Calculated properties

## a shorted capacitor of tetragonal (P4mm) BaTiO3 (001) between SrO-ended SrRuO3(001) electrodes, 17 cation planes thick, ending in TiO2, cubic perovskite SrRuO3 strained to fit the film, abrupt single-domain model, with Al in place of all the outermost cations at its top interface, polarized toward the top interface, reached by spontaneous reversal from the opposite polarity, at the interface that the polarization points away from
r²SCAN+rVV10 results
remark: not checked against measurements
areal density of contacts from the film's Ti to the electrode's O: 6.4 per nm²
shortest length of contacts from the film's Ti to the electrode's O: 2.03 Å
mean length of contacts from the film's Ti to the electrode's O: 2.03 Å
areal density of contacts from the film's O to the electrode's Sr: 25.4 per nm²
shortest length of contacts from the film's O to the electrode's Sr: 2.66 Å
mean length of contacts from the film's O to the electrode's Sr: 2.66 Å

## short-circuited SrRuO3/PbTiO3/SrRuO3 (001) capacitor with a tetragonal P4mm film and SrO-terminated electrodes, 21 cation planes thick, ending in TiO2, cubic perovskite SrRuO3 strained to fit the film, abrupt single-domain model, at the interface that the polarization points away from
r²SCAN+rVV10 results
remark: not checked against measurements
areal density of contacts from the film's Ti to the electrode's O: 6.6 per nm²
shortest length of contacts from the film's Ti to the electrode's O: 2.15 Å
mean length of contacts from the film's Ti to the electrode's O: 2.15 Å
areal density of contacts from the film's O to the electrode's Sr: 26.6 per nm²
shortest length of contacts from the film's O to the electrode's Sr: 2.60 Å
mean length of contacts from the film's O to the electrode's Sr: 2.60 Å